First-principles data

r²SCAN run on Ti9GeO20 [C2/m, No. 12] finished: calculated density = 4.42 g/cm³, energy above the lowest-energy combination of other phases = 20 meV/atom, cohesive energy (E_coh) = 6.58 eV per atom
r2SCAN+rVV10 run on defect chalcopyrite CdGa2Te4 [I-4] finished: calculated density = 5.66 g/cm³, energy above the lowest-energy combination of other phases = -16 meV/atom, cohesive energy (E_coh) = 2.93 eV per atom; vs observed: density 5.77 g/cm³ (defect chalcopyrite)
r²SCAN run on Ta3Cu2 [I4/mmm, No. 139] finished: calculated density = 14.30 g/cm³, energy above the lowest-energy combination of other phases = 38 meV/atom, cohesive energy (E_coh) = 6.30 eV per atom, D(E_F) = 0.55 per eV per atom
optB86b-vdW run on BaNiS2 [P4/nmm, No. 129] finished: calculated density = 5.09 g/cm³, energy above the lowest-energy combination of other phases = 9 meV/atom, D(E_F) = 0.34 per eV per atom; vs observed: density 4.93 g/cm³ (tetragonal, single crystal, from cell volume, X-ray)
r²SCAN run on Li2HfO3 [Cmmm, No. 65] finished: calculated density = 6.30 g/cm³, energy above the lowest-energy combination of other phases = -20 meV/atom, cohesive energy (E_coh) = 6.01 eV per atom; vs observed: Li2HfO3 (Cc): density 6.54 g/cm³ (directly measured, not X-ray density)
r²SCAN run on Sc5Pt4Hg [R-3m, No. 166] finished: calculated density = 10.89 g/cm³, energy above the lowest-energy combination of other phases = 27 meV/atom, cohesive energy (E_coh) = 5.46 eV per atom, D(E_F) = 0.59 per eV per atom
r²SCAN run on Mg2TiO4 [P4122, No. 91] finished: calculated density = 3.55 g/cm³, energy above the lowest-energy combination of other phases = 5 meV/atom, cohesive energy (E_coh) = 5.94 eV per atom; vs observed: density 3.52 g/cm³ (tetragonal)
r2SCAN+U run on ZnFeSn2O6 [P1, No. 1] finished: calculated density = 6.51 g/cm³, energy above the lowest-energy combination of other phases = 42 meV/atom
r²SCAN run on Pt3Cd2 [I4/mmm, No. 139] finished: calculated density = 16.20 g/cm³, energy above the lowest-energy combination of other phases = 32 meV/atom, cohesive energy (E_coh) = 4.14 eV per atom, D(E_F) = 0.38 per eV per atom
r²SCAN run on Al3BN4 [Pmn21, No. 31] finished: calculated density = 3.35 g/cm³, energy above the lowest-energy combination of other phases = 172 meV/atom, cohesive energy (E_coh) = 5.91 eV per atom
r²SCAN run on La3ScIn4 [P4/mmm, No. 123] finished: calculated density = 6.68 g/cm³, energy above the lowest-energy combination of other phases = 29 meV/atom, cohesive energy (E_coh) = 3.78 eV per atom, D(E_F) = 0.56 per eV per atom
PBEsol run on Rh2Pd3 [R-3m, No. 166] finished: calculated density = 12.35 g/cm³, energy above the lowest-energy combination of other phases = 22 meV/atom, D(E_F) = 1.78 per eV per atom
r²SCAN run on CrGa2 [P4/mmm, No. 123] finished: calculated density = 6.18 g/cm³, energy above the lowest-energy combination of other phases = 37 meV/atom, cohesive energy (E_coh) = 3.13 eV per atom, D(E_F) = 0.50 per eV per atom
r2SCAN+U+rVV10 run on MgMo2O4 [Fd-3m, No. 227] finished: calculated density = 5.54 g/cm³, energy above the lowest-energy combination of other phases = 6 meV/atom
r²SCAN run on Mg3Ga3Al [Imm2, No. 44] finished: calculated density = 3.94 g/cm³, energy above the lowest-energy combination of other phases = 63 meV/atom, cohesive energy (E_coh) = 2.55 eV per atom, D(E_F) = 0.32 per eV per atom
r²SCAN run on ordered ZnSn0.5Ge0.5N2 [Pmn21, No. 31] finished: calculated density = 6.36 g/cm³, energy above the lowest-energy combination of other phases = 11 meV/atom, cohesive energy (E_coh) = 3.86 eV per atom